1. adsorbed CO on IrAl(110) (mixed Al/Ir termination, Al(CH3) precoverage 6.8 nm⁻²), 1.02 nm² cell: rev-vdW-DF2 minimum adsorbate–surface C–Ir distance 1.86 angstrom, intra-adsorbate C–O bond length 1.17 angstrom
2. adsorbed CCHCCH(O)CH2CH2CC on Ir(100): rev-vdW-DF2 minimum adsorbate–surface C–Ir distance 1.94 angstrom, minimum adsorbate–surface O–Ir distance 2.07 angstrom, longest carbon-carbon bond length in the adsorbate 1.55 angstrom, intra-adsorbate C–O bond length 1.44 angstrom
3. EtSH adsorbed on bare IrO2(110), coverage 0.83 per nm², intact: r²SCAN+rVV10 (remark: the thin slab distorts; at best metastable, as a reacted form is lower in r2SCAN+rVV10) shortest C-Ir bond length between adsorbate and surface 2.52 angstrom, shortest S-Ir bond length between adsorbate and surface 2.30 angstrom, shortest H-Ir bond length between adsorbate and surface 1.84 angstrom, d_min(H···O) for S-H···O hydrogen bonds donated by the adsorbate 2.12 angstrom, largest adsorption-induced change in C-H bond length 0.056 angstrom, largest adsorption-induced change in S-H bond length 0.024 angstrom